Relaxed structures from a DFT study of Pt on Zn's site in MgZnO2 (Pmc21)

They can include metastable forms and reference structures, such as a clean host or a free molecule. Learned potentials proposed many of the starting structures, and made any amorphous part.

A periodic cell (Mg16O32PtZn15, charge +2, atomic moments summing to 1.8 μB), relaxed in r2SCAN with forces of up to 0.15 eV/Å left:
64
Lattice="-6.5291 5.614 5.1527 -6.5291 5.614 -5.1527 -6.5291 -5.614 5.1527" pbc="T T T"
Mg -6.545 4.551 -2.629
Mg -9.792 4.665 -2.555
O -8.177 3.74 -1.986
O -4.898 3.766 -1.973
O -9.813 6.529 -1.953
Mg -6.52 0.957 -0.011
Mg -3.276 0.956 -0.01
Zn -8.149 3.746 -0.009
Zn -4.899 3.743 0.018
Mg -13.048 6.591 0.014
Mg -9.807 6.591 0.015
Zn -11.429 9.344 -0.021
Mg -13.096 0.935 0.088
Mg -9.759 0.935 0.089
Zn -11.428 3.799 0.069
O -8.14 1.872 0.581
O -4.898 1.86 0.587
O -13.076 4.702 0.578
O -9.78 4.702 0.578
O -6.528 4.704 0.625
O -11.428 7.485 0.611
O -13.062 10.287 0.582
O -11.427 1.855 0.779
Mg -9.781 -1.061 2.523
Zn -14.836 1.931 2.531
Zn -8.022 1.931 2.532
Mg -13.124 4.71 2.528
Mg -9.732 4.71 2.528
Mg -6.534 -0.948 2.598
Zn -4.899 1.869 2.567
Mg -16.337 4.665 2.6
Mg -6.519 4.666 2.6
Zn -14.693 7.483 2.587
Zn -11.427 7.483 2.587
Pt -11.429 1.817 2.853
O -13.204 0.864 3.083
O -9.653 0.866 3.084
O -11.428 3.85 3.093
O -8.149 -1.873 3.166
O -4.899 -1.87 3.194
O -6.513 0.917 3.199
O -4.899 3.745 3.156
O -14.69 3.76 3.168
O -8.165 3.761 3.169
O -16.339 6.544 3.232
O -13.064 6.54 3.177
O -9.789 6.54 3.178
O -11.427 1.848 4.938
Zn -8.177 -1.868 5.142
Mg -13.153 0.897 5.11
Mg -9.702 0.897 5.112
Zn -14.682 3.742 5.154
Zn -8.173 3.741 5.154
Zn -11.427 3.849 5.169
O -8.186 -3.742 5.734
O -16.323 4.672 5.734
O -9.797 -0.911 5.777
O -14.683 1.864 5.753
O -8.172 1.863 5.754
O -13.053 4.691 5.772
O -9.801 4.69 5.772
Zn -14.691 1.87 7.739
Zn -11.426 1.875 8.086
O -13.044 0.931 8.383

A periodic cell (Mg16O32PtZn15, charge +4), relaxed in r2SCAN with forces of up to 0.40 eV/Å left:
64
Lattice="-6.5291 5.614 5.1527 -6.5291 5.614 -5.1527 -6.5291 -5.614 5.1527" pbc="T T T"
Mg -9.799 4.648 -2.564
Mg -6.566 4.562 -2.638
O -8.176 3.752 -1.98
O -4.898 3.835 -1.976
O -9.824 6.526 -1.959
Mg -6.505 0.946 -0.017
Mg -3.291 0.945 -0.016
Zn -8.154 3.746 -0.011
Zn -4.898 3.746 0.021
Mg -13.033 6.588 0.025
Mg -9.821 6.588 0.025
Zn -11.427 9.359 -0.018
Mg -13.114 0.942 0.054
Mg -9.743 0.942 0.055
Zn -11.427 3.776 0.056
O -8.125 1.873 0.578
O -4.898 1.871 0.597
O -13.062 4.685 0.581
O -9.792 4.685 0.58
O -6.534 4.696 0.615
O -11.427 7.51 0.616
O -13.063 10.304 0.581
O -11.429 1.819 0.829
Mg -9.759 -1.05 2.516
Zn -14.891 1.955 2.51
Zn -7.966 1.954 2.509
Mg -13.139 4.694 2.525
Mg -9.714 4.694 2.524
Mg -6.527 -0.965 2.589
Zn -4.899 1.88 2.567
Mg -16.342 4.672 2.596
Mg -6.512 4.672 2.597
Zn -14.665 7.492 2.596
Zn -11.427 7.529 2.586
Pt -11.432 1.749 2.884
O -13.206 0.988 3.078
O -9.652 0.993 3.078
O -11.426 3.652 3.06
O -8.149 -1.86 3.173
O -4.899 -1.883 3.197
O -6.503 0.913 3.193
O -4.898 3.74 3.161
O -14.7 3.752 3.17
O -8.154 3.751 3.17
O -13.028 6.526 3.169
O -9.825 6.526 3.17
O -16.325 6.555 3.207
O -11.429 1.8 4.956
Zn -8.171 -1.868 5.142
Mg -13.18 0.91 5.175
Mg -9.676 0.912 5.175
Zn -14.697 3.742 5.153
Zn -8.159 3.742 5.152
Zn -11.429 3.802 5.217
O -8.201 -3.74 5.732
O -16.322 4.691 5.734
O -9.791 -0.917 5.767
O -14.715 1.878 5.767
O -8.14 1.878 5.766
O -13.045 4.669 5.751
O -9.811 4.667 5.75
Zn -14.719 1.881 7.75
Zn -11.427 1.863 8.081
O -13.058 0.942 8.359

A periodic cell (Mg16O32PtZn15, atomic moments summing to 1.8 μB), relaxed in r2SCAN with forces of up to 0.14 eV/Å left:
64
Lattice="-6.5291 5.614 5.1527 -6.5291 5.614 -5.1527 -6.5291 -5.614 5.1527" pbc="T T T"
Mg -6.511 4.692 -2.578
O -4.907 3.73 -1.99
O -8.161 3.8 -1.995
O -9.79 6.541 -1.98
Mg -6.538 0.944 -0.007
Mg -3.279 0.948 -0.023
Mg -13.071 0.967 0.036
Mg -9.805 0.969 0.005
Zn -4.905 3.743 0.001
Zn -11.457 3.794 0.005
Zn -8.172 3.765 -0.011
Mg -9.792 6.578 -0.009
Zn -11.451 9.354 -0.007
O -11.438 1.912 0.549
O -8.163 1.876 0.573
O -4.907 1.856 0.568
O -13.117 4.726 0.553
O -9.803 4.708 0.593
O -6.533 4.715 0.589
O -11.427 7.477 0.586
O -13.064 10.316 0.608
Mg -9.772 -1.104 2.524
Zn -8.1 1.891 2.549
Mg -13.171 4.705 2.516
Mg -6.548 -0.956 2.594
Mg -3.277 -0.939 2.56
Zn -14.71 1.904 2.559
Zn -4.878 1.869 2.554
Mg -9.838 4.647 2.559
Mg -16.371 4.664 2.624
Mg -6.548 4.665 2.566
Zn -14.706 7.533 2.597
Zn -11.456 7.455 2.574
Pt -11.04 1.827 2.756
O -8.14 -1.951 3.148
O -11.56 3.881 3.135
O -4.901 -1.846 3.164
O -6.496 0.93 3.161
O -13.089 0.969 3.158
O -4.939 3.742 3.165
O -14.741 3.768 3.171
O -8.184 3.758 3.158
O -9.813 6.518 3.161
O -16.336 6.554 3.177
O -13.1 6.55 3.178
O -9.474 0.639 3.299
Zn -8.203 -1.884 5.125
Mg -13.047 0.977 5.131
Mg -6.534 0.984 5.125
Zn -14.685 3.746 5.147
Zn -11.456 3.754 5.133
Zn -8.167 3.759 5.155
Mg -9.748 0.909 5.256
O -8.19 -3.757 5.73
O -14.685 1.86 5.732
O -11.404 1.862 5.742
O -16.337 4.694 5.725
O -9.816 4.69 5.735
O -9.812 -0.957 5.815
O -8.146 1.888 5.763
O -13.075 4.697 5.775
Zn -14.68 1.798 7.721
Zn -11.448 1.89 7.747
O -13.044 0.902 8.358

A periodic cell (Mg16O32PtZn15, charge -2), relaxed in r2SCAN with forces of up to 0.27 eV/Å left:
64
Lattice="-6.5291 5.614 5.1527 -6.5291 5.614 -5.1527 -6.5291 -5.614 5.1527" pbc="T T T"
Mg -6.469 4.635 -2.573
Mg -9.775 4.71 -2.576
O -4.898 3.552 -2.007
O -8.156 3.759 -2.008
O -9.849 6.576 -1.97
Mg -6.519 0.957 -0.055
Mg -3.279 0.957 -0.056
Zn -4.899 3.79 -0.054
Zn -11.428 3.814 0.023
Zn -8.137 3.789 -0.033
Mg -9.764 6.598 -0.012
Zn -11.428 9.364 0.003
Mg -13.06 0.975 0.076
Mg -9.795 0.975 0.077
O -11.428 1.935 0.244
O -8.118 1.905 0.542
O -4.899 1.879 0.555
O -13.097 4.736 0.596
O -9.759 4.736 0.595
O -6.517 4.723 0.618
O -11.429 7.462 0.554
O -13.063 10.29 0.594
Zn -4.899 1.912 2.539
Zn -14.822 1.968 2.512
Zn -8.034 1.968 2.512
Zn -11.428 7.335 2.54
Mg -9.855 -0.98 2.579
Mg -6.551 -0.904 2.578
Mg -13.065 4.643 2.567
Mg -9.79 4.642 2.566
Mg -6.516 4.716 2.582
Zn -14.726 7.499 2.57
Pt -11.423 1.083 2.995
O -8.17 -1.858 3.144
O -13.113 6.526 3.14
O -9.743 6.525 3.14
O -4.898 -1.733 3.168
O -13.457 0.846 3.193
O -9.394 0.843 3.195
O -6.477 0.962 3.183
O -14.728 3.803 3.16
O -8.128 3.803 3.162
O -4.899 3.785 3.158
O -16.292 6.536 3.234
O -11.427 4.021 3.266
Zn -8.189 -1.826 5.119
Mg -12.983 0.999 5.135
Mg -9.871 0.998 5.135
Mg -6.565 0.984 5.141
Zn -11.428 3.733 5.153
Zn -14.677 3.759 5.152
Zn -8.178 3.76 5.153
O -8.208 -3.711 5.695
O -14.66 1.882 5.738
O -8.196 1.883 5.739
O -16.32 4.675 5.745
O -9.81 -0.893 5.771
O -13.087 4.738 5.775
O -9.768 4.738 5.774
O -11.427 1.943 5.965
Mg -9.811 -0.897 7.735
Zn -14.659 1.883 7.722
Zn -11.428 1.934 7.959
O -13.093 0.921 8.385

A periodic cell (Mg16O32PtZn15, charge -1, atomic moments summing to 0.9 μB), relaxed in r2SCAN with forces of up to 0.12 eV/Å left:
64
Lattice="-6.5291 5.614 5.1527 -6.5291 5.614 -5.1527 -6.5291 -5.614 5.1527" pbc="T T T"
Mg -6.543 4.644 -2.564
O -8.199 3.746 -2.001
O -4.924 3.682 -1.991
O -9.847 6.55 -1.992
Mg -6.527 0.929 -0.027
Mg -3.279 0.935 -0.029
Zn -4.905 3.743 -0.002
Zn -11.441 3.817 0.003
Zn -8.148 3.767 -0.017
Mg -9.791 6.59 -0.028
Zn -11.453 9.353 -0.003
Mg -13.059 0.98 0.112
Mg -9.812 0.996 0.058
O -4.905 1.85 0.549
O -8.126 1.873 0.539
O -13.127 4.737 0.528
O -11.441 1.96 0.561
O -9.775 4.729 0.569
O -6.516 4.713 0.613
O -11.442 7.466 0.573
O -13.056 10.303 0.621
Mg -9.8 -1.128 2.524
Zn -8.166 1.945 2.538
Zn -4.917 1.879 2.537
Mg -9.774 4.623 2.541
Mg -13.174 4.688 2.486
Mg -6.563 -0.937 2.579
Mg -3.281 -0.931 2.557
Zn -14.704 1.868 2.573
Mg -16.353 4.665 2.636
Mg -6.489 4.713 2.582
Zn -11.448 7.413 2.562
Zn -14.726 7.494 2.601
Pt -10.758 2.031 2.739
O -8.146 -1.95 3.14
O -6.54 0.953 3.138
O -11.537 3.951 3.09
O -4.913 -1.813 3.162
O -13.247 0.824 3.195
O -4.912 3.744 3.172
O -14.732 3.755 3.171
O -8.087 3.83 3.183
O -16.35 6.542 3.216
O -13.103 6.527 3.16
O -9.797 6.506 3.156
O -9.493 0.562 3.328
Zn -8.214 -1.879 5.117
Mg -13.057 0.967 5.091
Mg -6.566 0.993 5.101
Zn -14.681 3.742 5.15
Zn -11.447 3.706 5.084
Mg -9.797 0.912 5.238
Zn -8.166 3.755 5.152
O -8.208 -3.748 5.728
O -14.691 1.865 5.748
O -16.337 4.692 5.726
O -9.823 4.678 5.731
O -9.818 -0.956 5.83
O -11.44 1.853 5.798
O -8.178 1.88 5.766
O -13.06 4.684 5.756
Zn -14.663 1.796 7.732
Zn -11.446 1.913 7.787
O -13.034 0.929 8.417

A periodic cell (Mg16O32PtZn15, charge +1, atomic moments summing to 0.9 μB), relaxed in r2SCAN with forces of up to 0.16 eV/Å left:
64
Lattice="-6.5291 5.614 5.1527 -6.5291 5.614 -5.1527 -6.5291 -5.614 5.1527" pbc="T T T"
Mg -6.53 4.597 -2.597
Mg -9.796 4.688 -2.563
O -4.921 3.703 -1.971
O -8.183 3.765 -1.978
O -9.808 6.548 -1.954
Mg -6.531 0.964 -0.005
Mg -3.256 0.965 -0.012
Zn -4.91 3.74 0.012
Zn -8.149 3.766 0.007
Mg -13.039 6.602 -0.011
Mg -9.766 6.597 0.014
Zn -11.459 9.322 -0.033
Mg -9.743 0.92 0.096
Zn -11.434 3.821 0.076
Mg -13.032 0.955 0.187
O -13.114 4.717 0.533
O -8.138 1.887 0.59
O -4.894 1.852 0.574
O -9.78 4.72 0.594
O -6.517 4.746 0.614
O -11.41 7.465 0.61
O -13.064 10.274 0.6
O -11.335 1.917 0.754
Mg -9.799 -1.176 2.484
Mg -13.228 4.74 2.488
Mg -6.561 -0.944 2.616
Zn -14.753 1.906 2.556
Zn -8.12 1.875 2.559
Zn -4.899 1.863 2.556
Mg -9.822 4.69 2.551
Mg -6.564 4.667 2.595
Zn -11.458 7.435 2.594
Zn -14.725 7.516 2.583
Pt -11.179 1.975 2.873
O -9.622 0.633 3.096
O -13.146 0.884 3.059
O -4.952 3.736 3.149
O -11.594 3.979 3.1
O -8.147 -1.937 3.153
O -4.903 -1.846 3.187
O -6.521 0.931 3.184
O -8.214 3.746 3.163
O -14.75 3.762 3.167
O -16.349 6.542 3.233
O -9.785 6.537 3.173
O -13.121 6.557 3.181
Mg -13.05 0.946 5.031
O -11.304 1.921 4.966
Zn -8.205 -1.896 5.123
Mg -9.672 0.844 5.084
Zn -14.664 3.725 5.139
Zn -11.452 3.903 5.137
Zn -8.18 3.74 5.155
O -8.168 -3.75 5.739
O -14.62 1.846 5.747
O -8.162 1.855 5.747
O -16.335 4.633 5.694
O -9.808 -0.942 5.804
O -13.082 4.712 5.798
O -9.799 4.707 5.766
Zn -14.652 1.814 7.74
Mg -9.858 -0.957 7.771
Zn -11.433 1.895 8.11
O -13.023 0.91 8.447

A periodic cell (Mg16O32PtZn15, charge +3, atomic moments summing to 0.9 μB), relaxed in r2SCAN with forces of up to 0.20 eV/Å left:
64
Lattice="-6.5291 5.614 5.1527 -6.5291 5.614 -5.1527 -6.5291 -5.614 5.1527" pbc="T T T"
Mg -6.524 4.511 -2.653
Mg -9.782 4.667 -2.563
O -8.166 3.75 -1.992
O -4.902 3.737 -1.97
O -9.787 6.538 -1.967
Mg -6.532 0.966 -0.015
Mg -3.266 0.966 -0.013
Zn -8.148 3.746 -0.015
Zn -4.904 3.722 0.016
Zn -11.43 3.838 0.041
Mg -13.057 6.599 0.002
Mg -9.797 6.598 0.006
Zn -11.437 9.322 -0.042
Mg -13.084 0.933 0.067
Mg -9.768 0.928 0.064
O -4.899 1.843 0.588
O -8.163 1.869 0.584
O -13.085 4.709 0.558
O -9.777 4.709 0.566
O -6.526 4.697 0.619
O -11.428 7.471 0.602
O -13.058 10.285 0.565
O -11.421 1.896 0.804
Mg -9.804 -1.119 2.492
Zn -14.813 1.925 2.52
Zn -8.047 1.919 2.518
Mg -13.161 4.74 2.497
Mg -9.715 4.737 2.505
Mg -6.548 -0.949 2.593
Zn -4.898 1.861 2.556
Mg -16.344 4.648 2.599
Mg -6.525 4.648 2.597
Zn -14.703 7.491 2.579
Zn -11.431 7.468 2.579
Pt -11.413 1.903 2.864
O -9.788 0.834 3.066
O -13.057 0.869 3.063
O -4.906 3.725 3.145
O -11.448 3.839 3.066
O -8.162 -1.872 3.16
O -4.9 -1.857 3.175
O -6.539 0.925 3.183
O -14.681 3.743 3.158
O -8.189 3.738 3.157
O -16.345 6.54 3.212
O -13.077 6.547 3.172
O -9.784 6.546 3.174
O -11.416 1.907 4.94
Zn -8.184 -1.873 5.135
Mg -13.123 0.898 5.143
Mg -9.722 0.884 5.144
Zn -14.686 3.742 5.145
Zn -8.172 3.74 5.146
Zn -11.432 3.9 5.218
O -8.163 -3.746 5.739
O -14.668 1.863 5.739
O -8.184 1.862 5.74
O -16.336 4.665 5.711
O -9.805 -0.927 5.776
O -13.073 4.702 5.767
O -9.789 4.701 5.763
Zn -14.684 1.871 7.73
Zn -11.429 1.885 8.09
O -13.041 0.925 8.367

A periodic cell (Mg16O32PtZn15, charge +1, atomic moments summing to 0.9 μB), relaxed in r2SCAN with forces of up to 0.16 eV/Å left:
64
Lattice="-6.5291 5.614 5.1527 -6.5291 5.614 -5.1527 -6.5291 -5.614 5.1527" pbc="T T T"
Mg -6.565 4.611 -2.604
Mg -9.808 4.644 -2.549
O -8.18 3.726 -1.988
O -4.899 3.78 -1.983
O -9.854 6.507 -1.948
Mg -6.498 0.909 -0.017
Mg -3.296 0.91 -0.016
Zn -8.144 3.727 -0.014
Zn -4.897 3.744 0.008
Mg -13.034 6.557 0.018
Mg -9.819 6.555 0.018
Zn -11.428 9.345 -0.004
Mg -13.116 0.918 0.108
Mg -9.741 0.918 0.112
Zn -11.425 3.707 0.135
O -8.101 1.854 0.556
O -4.898 1.856 0.578
O -13.07 4.667 0.589
O -9.779 4.665 0.587
O -6.532 4.694 0.618
O -11.426 7.478 0.613
O -13.072 10.268 0.598
O -11.43 1.754 0.759
Mg -9.762 -1.002 2.55
Zn -14.899 1.957 2.518
Zn -7.956 1.955 2.518
Mg -9.757 4.645 2.549
Mg -6.517 -0.971 2.603
Zn -4.899 1.874 2.566
Mg -13.093 4.645 2.55
Mg -6.514 4.68 2.593
Zn -14.673 7.465 2.607
Zn -11.426 7.485 2.588
Pt -11.432 1.588 2.878
O -13.373 0.906 3.094
O -9.486 0.91 3.091
O -11.425 3.805 3.098
O -8.146 -1.885 3.166
O -4.898 -1.897 3.235
O -6.472 0.892 3.205
O -14.719 3.78 3.179
O -8.134 3.778 3.179
O -4.898 3.755 3.159
O -16.33 6.539 3.248
O -13.049 6.506 3.173
O -9.805 6.506 3.173
O -11.429 1.729 4.977
Zn -8.178 -1.881 5.141
Mg -13.194 0.889 5.081
Mg -9.663 0.892 5.079
Zn -11.426 3.754 5.089
Zn -14.678 3.716 5.162
Zn -8.178 3.716 5.163
O -8.224 -3.755 5.709
O -9.793 -0.917 5.77
O -14.711 1.844 5.779
O -8.144 1.843 5.777
O -13.029 4.645 5.775
O -9.825 4.646 5.775
O -16.312 4.653 5.751
Mg -9.811 -0.933 7.744
Zn -14.71 1.854 7.762
Zn -11.426 1.853 8.103
O -13.052 0.926 8.397

A periodic cell (Mg16O32PtZn15, atomic moments summing to 1.8 μB), relaxed in r2SCAN:
64
Lattice="-6.5291 5.614 5.1527 -6.5291 5.614 -5.1527 -6.5291 -5.614 5.1527" pbc="T T T"
Mg -6.492 4.7 -2.608
O -4.882 3.747 -2.011
O -8.135 3.801 -2.017
O -9.765 6.552 -2.007
Mg -3.272 0.958 -0.052
Mg -9.811 0.994 -0.018
Mg -6.523 0.954 -0.026
Zn -11.436 3.824 -0.022
Zn -8.141 3.779 -0.035
Zn -4.886 3.754 -0.018
Mg -9.773 6.59 -0.035
Zn -11.432 9.37 -0.023
O -11.467 1.941 0.503
O -8.153 1.884 0.55
O -4.895 1.869 0.546
O -13.091 4.746 0.543
O -9.774 4.72 0.567
O -6.51 4.734 0.562
O -11.406 7.49 0.563
O -13.049 10.329 0.579
Mg -9.747 -1.066 2.521
Mg -3.249 -0.929 2.532
Zn -14.69 1.92 2.523
Zn -8.059 1.914 2.524
Zn -4.851 1.89 2.533
Mg -9.804 4.649 2.533
Mg -13.112 4.685 2.507
Mg -6.52 4.681 2.541
Mg -6.518 -0.942 2.559
Pt -11.012 1.721 2.647
Mg -16.339 4.674 2.604
Zn -14.667 7.526 2.595
Zn -11.428 7.472 2.551
O -8.115 -1.925 3.124
O -4.875 -1.827 3.141
O -6.466 0.94 3.138
O -13.073 0.979 3.113
O -14.709 3.779 3.15
O -11.493 3.824 3.103
O -8.152 3.77 3.137
O -4.91 3.76 3.146
O -9.787 6.526 3.131
O -13.057 6.54 3.161
O -16.317 6.567 3.153
O -9.418 0.683 3.344
Zn -8.176 -1.856 5.106
Mg -13.024 0.995 5.093
Mg -6.52 0.999 5.107
Zn -14.674 3.759 5.127
Zn -11.434 3.751 5.095
Zn -8.152 3.767 5.135
Mg -6.551 -4.638 5.15
Mg -9.734 0.938 5.283
O -8.188 -3.737 5.695
O -14.665 1.872 5.701
O -11.395 1.876 5.736
O -16.318 4.716 5.715
O -13.052 4.704 5.74
O -9.799 4.701 5.708
O -9.796 -0.942 5.795
O -8.121 1.907 5.763
Zn -14.66 1.826 7.687
Zn -11.435 1.907 7.734
O -13.033 0.917 8.327

A periodic cell (Mg16O32PtZn15, atomic moments summing to 1.8 μB), relaxed in r2SCAN with forces of up to 0.11 eV/Å left:
64
Lattice="-6.5291 5.614 5.1527 -6.5291 5.614 -5.1527 -6.5291 -5.614 5.1527" pbc="T T T"
Mg -6.547 4.541 -2.637
O -8.201 3.727 -2.004
O -4.92 3.691 -1.999
O -9.814 6.547 -1.995
Mg -9.829 0.94 0.027
Mg -6.568 0.961 -0.022
Mg -3.277 0.954 -0.026
Zn -8.173 3.738 -0.021
Zn -4.921 3.725 -0.015
Zn -11.446 3.762 -0.022
Mg -9.808 6.591 -0.034
Zn -11.454 9.327 -0.033
O -11.465 1.878 0.55
O -9.803 4.715 0.549
O -4.921 1.839 0.557
O -8.197 1.861 0.576
O -13.09 4.709 0.561
O -6.545 4.673 0.615
O -11.454 7.453 0.575
O -13.085 10.267 0.556
Mg -9.838 -1.024 2.534
Zn -4.923 1.85 2.541
Mg -13.144 4.742 2.521
Mg -9.724 4.75 2.504
Mg -6.56 -0.934 2.579
Mg -3.277 -0.941 2.583
Zn -14.687 1.853 2.556
Zn -8.23 1.857 2.558
Mg -6.538 4.643 2.583
Zn -11.444 7.427 2.568
Zn -14.777 7.476 2.555
Pt -11.557 2.173 2.779
O -8.179 -1.858 3.144
O -4.921 -1.851 3.136
O -14.705 3.744 3.141
O -8.186 3.743 3.142
O -4.915 3.724 3.142
O -13.145 0.741 3.154
O -9.807 0.817 3.151
O -6.569 0.939 3.158
O -11.415 4.174 3.214
O -16.373 6.509 3.194
O -13.131 6.582 3.159
O -9.756 6.587 3.156
Zn -8.189 -1.88 5.13
Mg -13.077 0.912 5.125
Mg -9.837 0.924 5.12
Mg -6.567 0.969 5.122
Zn -14.701 3.748 5.133
Zn -8.207 3.727 5.125
Mg -6.559 -4.684 5.165
Zn -11.446 3.793 5.213
O -8.18 -3.755 5.728
O -8.216 1.847 5.714
O -14.687 1.859 5.706
O -11.456 1.872 5.724
O -16.354 4.662 5.721
O -9.822 -0.936 5.753
O -13.096 4.711 5.761
O -9.794 4.705 5.767
Mg -9.825 -0.973 7.723
Zn -14.656 1.891 7.7
Zn -11.448 1.871 7.734
O -13.064 0.906 8.333

A periodic cell (Mg16O32PtZn15, charge -1, atomic moments summing to 0.9 μB), relaxed in r2SCAN with forces of up to 0.14 eV/Å left:
64
Lattice="-6.5291 5.614 5.1527 -6.5291 5.614 -5.1527 -6.5291 -5.614 5.1527" pbc="T T T"
Mg -6.535 4.48 -2.662
Mg -9.788 4.685 -2.563
O -8.195 3.698 -2.011
O -4.889 3.679 -2.002
O -9.787 6.572 -2.007
Mg -13.097 0.948 0.045
Mg -6.551 0.95 -0.028
Mg -3.28 0.942 -0.037
Zn -8.144 3.74 -0.037
Zn -4.907 3.745 -0.017
Zn -11.454 3.772 0.03
Mg -9.787 6.598 -0.049
Zn -11.414 9.349 -0.031
Mg -9.839 0.971 0.13
O -4.911 1.852 0.54
O -9.773 4.722 0.534
O -13.074 10.263 0.54
O -11.494 1.897 0.599
O -8.158 1.875 0.573
O -13.1 4.742 0.565
O -6.531 4.689 0.62
O -11.428 7.467 0.574
Zn -4.88 1.88 2.528
Zn -14.677 1.952 2.548
Mg -13.126 4.678 2.541
Mg -9.683 4.73 2.489
Mg -9.798 -0.985 2.579
Mg -6.535 -0.918 2.586
Zn -8.167 1.865 2.57
Mg -6.52 4.671 2.588
Zn -14.775 7.438 2.582
Zn -11.423 7.406 2.568
Pt -12.022 2.266 2.805
O -8.141 -1.873 3.148
O -13.254 0.632 3.142
O -4.909 3.749 3.144
O -8.141 3.76 3.145
O -9.734 6.572 3.146
O -4.904 -1.823 3.178
O -9.612 0.806 3.183
O -6.485 0.953 3.164
O -14.799 3.842 3.173
O -11.337 4.158 3.184
O -13.106 6.553 3.156
O -16.388 6.553 3.276
Zn -8.195 -1.845 5.131
Mg -13.052 0.925 5.097
Mg -9.824 0.968 5.074
Mg -6.556 0.99 5.126
Zn -11.438 3.744 5.148
Zn -8.21 3.729 5.126
Zn -14.696 3.759 5.14
O -8.21 -3.733 5.707
O -14.671 1.862 5.708
O -8.198 1.861 5.747
O -9.83 -0.896 5.757
O -11.438 1.859 5.79
O -16.342 4.673 5.764
O -13.071 4.704 5.765
O -9.801 4.7 5.772
Mg -9.864 -0.887 7.724
Zn -14.641 1.893 7.699
Zn -11.451 1.904 7.776
O -13.061 0.915 8.364

A periodic cell (Mg16O32PtZn15, charge -1, atomic moments summing to 0.9 μB), relaxed in r2SCAN with forces of up to 0.25 eV/Å left:
64
Lattice="-6.5291 5.614 5.1527 -6.5291 5.614 -5.1527 -6.5291 -5.614 5.1527" pbc="T T T"
Mg -6.52 4.62 -2.596
Mg -9.798 4.693 -2.543
O -8.175 3.742 -2.002
O -4.91 3.65 -1.973
O -9.874 6.566 -1.953
Mg -6.501 0.95 -0.047
Mg -3.257 0.951 -0.017
Zn -8.133 3.788 -0.027
Zn -4.91 3.765 -0.002
Mg -9.791 6.602 0.011
Zn -11.426 9.37 -0.007
Mg -13.027 0.983 0.081
Mg -9.743 0.968 0.055
Zn -11.415 3.763 0.07
O -8.093 1.904 0.541
O -11.36 1.887 0.57
O -4.885 1.87 0.571
O -13.077 4.713 0.593
O -9.763 4.73 0.593
O -6.518 4.729 0.644
O -11.436 7.486 0.588
O -13.072 10.298 0.576
Zn -14.854 1.968 2.54
Zn -8.036 1.975 2.511
Mg -9.854 -0.949 2.559
Mg -6.54 -0.917 2.603
Zn -4.924 1.908 2.555
Mg -13.063 4.651 2.566
Mg -9.785 4.672 2.566
Mg -6.515 4.731 2.615
Zn -11.422 7.409 2.577
Zn -14.72 7.491 2.563
Pt -11.586 1.225 2.753
O -9.535 0.933 3.09
O -13.098 6.538 3.143
O -8.185 -1.821 3.162
O -4.906 -1.812 3.216
O -6.504 0.952 3.202
O -14.73 3.809 3.162
O -8.133 3.813 3.167
O -4.893 3.788 3.151
O -11.419 3.995 3.236
O -16.328 6.562 3.227
O -9.751 6.551 3.174
O -13.501 0.813 3.279
Zn -8.188 -1.824 5.136
Mg -9.83 1.014 5.066
Zn -11.429 3.757 5.127
Mg -13.081 0.995 5.208
Mg -6.548 0.976 5.165
Zn -14.678 3.771 5.16
Zn -8.19 3.764 5.152
O -8.174 -3.712 5.728
O -9.817 -0.859 5.734
O -8.193 1.878 5.726
O -16.322 4.687 5.738
O -14.706 1.906 5.784
O -11.435 1.897 5.814
O -13.071 4.725 5.79
O -9.789 4.721 5.8
Mg -9.813 -0.883 7.714
Zn -14.668 1.911 7.768
Zn -11.414 1.925 7.797
O -13.045 0.971 8.396

A periodic cell (Mg16O32PtZn15, charge -2), relaxed in r2SCAN with forces of up to 0.25 eV/Å left:
64
Lattice="-6.5291 5.614 5.1527 -6.5291 5.614 -5.1527 -6.5291 -5.614 5.1527" pbc="T T T"
Mg -6.563 4.601 -2.571
Mg -9.786 4.688 -2.455
O -8.186 3.672 -1.976
O -4.92 3.683 -2.006
O -9.828 6.598 -1.995
Mg -9.732 0.866 0.006
Mg -6.534 0.898 -0.012
Mg -3.313 0.9 -0.006
Zn -8.165 3.738 0.002
Zn -4.926 3.72 -0.021
Mg -9.78 6.672 -0.045
Zn -11.448 9.388 0.017
Zn -11.447 3.826 0.058
O -11.453 1.57 0.242
O -13.186 4.825 0.5
O -9.713 4.829 0.505
O -8.139 1.844 0.561
O -4.925 1.836 0.551
O -6.525 4.649 0.642
O -11.452 7.488 0.583
O -13.128 10.228 0.609
Pt -11.453 2.52 2.065
Zn -4.922 1.872 2.542
Mg -13.048 4.597 2.497
Mg -9.852 4.598 2.498
Mg -9.809 -1.014 2.579
Zn -14.604 1.86 2.566
Zn -8.298 1.865 2.56
Mg -6.56 4.614 2.591
Zn -14.716 7.432 2.575
Zn -11.448 7.412 2.572
Mg -6.586 -0.925 2.696
O -8.185 -1.94 3.18
O -4.922 -1.845 3.223
O -6.548 0.986 3.156
O -4.92 3.745 3.183
O -14.699 3.752 3.168
O -8.202 3.754 3.172
O -16.307 6.464 3.183
O -13.087 6.483 3.164
O -9.816 6.481 3.171
O -13.275 0.727 3.291
O -9.627 0.73 3.284
O -11.449 4.015 3.507
Mg -6.594 1.057 5.107
Mg -6.643 -4.749 5.157
Zn -8.207 -1.885 5.159
Mg -13.058 0.92 5.172
Mg -9.845 0.918 5.167
Zn -14.63 3.73 5.15
Zn -8.267 3.737 5.154
Zn -11.448 3.697 5.388
O -8.234 -3.775 5.72
O -9.849 -0.968 5.788
O -14.673 1.877 5.761
O -8.232 1.879 5.757
O -16.297 4.613 5.759
O -11.45 1.808 5.883
O -13.096 4.705 5.887
O -9.803 4.706 5.89
Mg -9.811 -0.998 7.738
Zn -14.722 1.82 7.731
Zn -11.456 1.828 7.909
O -13.132 0.85 8.334
